First-principles data

crystal  case  theory  remark  core-level C 1s binding-energy shift (relative to C bonded to 2 H, N and C in gaseous SiH2(NEt2)2) [eV]
dried amorphous SiO2, with strained, exposed Si and 1.4 free OH per nm²  C atom (in C4H10N; bonded to 2 H, N and C; one of 2 alike) of reacted SiH2(NEt2)2 (split into C4H12NSi (on O) and C4H10N (on Si)), coverage 0.69 per nm²  PBEsol ΔSCF on r2SCAN+rVV10 geometries  not checked against measurements; one small patch, and a learned potential made the glass; the surface is metastable, as it has a lower form; other products may be lower  0.00